DFT results

[PET-MAD-S 1.6 (machine-learned potential)] Cs2CdPbF6 in Fm-3m, 1 + 1 superlattice: volume per atom = 20.0 Å^3/atom
[DFT (PBEsol)] Cd3STe2 in Imm2: volume per atom = 30.8 Å^3/atom